{"compound": "CoHfGe", "space_group": "Pnma, orthorhombic", "method": "DFT (r2SCAN)", "μ_Co [Bohr magnetons]": 1.01}
{"compound": "MnGeF4", "space_group": "C2/c, monoclinic", "method": "r2SCAN+U", "V/N [Å³ per atom]": 13.7}
{"compound": "RhRaF5", "space_group": "Immm, orthorhombic", "method": "DFT (r2SCAN)", "electron effective mass along [100] [m_e]": 0.28, "effective mass of electrons along the crystallographic b axis [m_e]": 6.0, "me*[001] [m_e]": 10}
{"compound": "IrMn2Si", "space_group": "I-4m2, tetragonal", "method": "DFT (r2SCAN)", "L*": 78, "a* value": -2, "yellowness (b*)": 1, "CIELAB chroma C*": 2}
{"compound": "MnLiF5", "space_group": "Pmmn, orthorhombic", "method": "hybrid DFT (HSE06)", "calculated bandgap [eV]": 3.76}
{"compound": "C20H20N6NiO10", "space_group": "P-1, triclinic", "method": "r2SCAN+rVV10", "average QTAIM atomic volume of Ni [Å³]": 9.0, "average QTAIM atomic volume of C [Å³]": 9.8, "average QTAIM atomic volume of O [Å³]": 15.8, "average QTAIM atomic volume of N [Å³]": 11.5, "average QTAIM atomic volume of H [Å³]": 4.5}
{"compound": "RuCo2Sr3O9", "space_group": "P1, triclinic", "method": "hybrid DFT (HSE06)", "calculated bandgap [eV]": 0.80}
{"compound": "RaBrCl", "space_group": "Pnma, orthorhombic", "method": "r2SCAN+rVV10", "c-axis hole effective mass [m_e]": 1.3, "hole mass along the b-axis [m_e]": 2.1, "hole effective mass along [100] [m_e]": 3.4}
{"compound": "InRuSc4", "space_group": "C2/c, monoclinic", "method": "DFT (r2SCAN)", "EFG Vzz (Ru) [×10²¹ V/m²]": 13.3, "quadrupole asymmetry parameter for ruthenium": 0.88, "absolute value of eQV_zz/h at the ruthenium nucleus [MHz]": 148, "highest nuclear quadrupole resonance frequency of ruthenium [MHz]": 39.9, "EFG Vzz (In) [×10²¹ V/m²]": 9.10, "quadrupole asymmetry parameter for indium": 0.48}
{"compound": "ZnPd3Ca4", "space_group": "Pmm2, orthorhombic", "method": "DFT (r2SCAN)", "interband contribution to ε2 at 0.5 eV": 62, "interband contribution to ε2 at 0.75 eV": 34, "interband contribution to ε2 at 1 eV": 26, "interband contribution to ε2 at 1.25 eV": 22, "interband contribution to ε2 at 1.5 eV": 17, "interband contribution to ε2 at 2 eV": 12}
{"compound": "BeZnS2", "space_group": "Pmn2_1, orthorhombic", "method": "r2SCAN shifted to the HSE06 gap", "real part of the refractive index for E ∥ a at 589 nm": 2.32, "index of refraction along b at a wavelength of 589 nm": 2.35, "refractive index along the c axis at 589 nm": 2.33}
{"compound": "PtBaGe2Si", "space_group": "I4mm, tetragonal", "method": "DFT (r2SCAN)", "absorption cross section per unit volume of a small sphere in water from 400 to 700 nm [μm²/μm³]": 14, "absorption cross section per unit volume of a small sphere in water from 700 to 1350 nm [μm²/μm³]": 6.3}